Simulation summary

| compound | symmetry | theory | result | measured |
|---|---|---|---|---|
| Hf2Zr2Al2Si | Cmmm | r2SCAN | formation energy -0.52 eV/atom | - |
| Ba2FeReO6 | P63mc | r2SCAN | calculated density 7.43 g/cc; cohesive energy per atom 5.72 eV/atom; density of states at the Fermi level 0.278 per eV per atom | - |
| NaYbLuF6 | P3 | HSE06 | calculated electronic band gap 2.71 eV | - |
| Ti2OTe2 | I4/mmm | r2SCAN+D4 | formation energy -1.67 eV/atom | - |
| ZnCrF5 | C2/c | r2SCAN | calculated density 4.16 g/cc; energy relative to competing phases 48 meV/atom; cohesive energy per atom 4.17 eV/atom | - |
| TaNS | P3m1 | HSE06 | calculated electronic band gap 1.78 eV | - |
| Mn2MoO5 | I4_1/amd | r2SCAN+U | formation energy -1.95 eV/atom | - |
| Cs2PdCl4 | P4/mmm | HSE06 | calculated smallest direct band-gap energy Eg,dir 3.43 eV; calculated density 3.15 g/cc; energy relative to competing phases -37 meV/atom | density 3.39 g/cm³ (tetragonal) |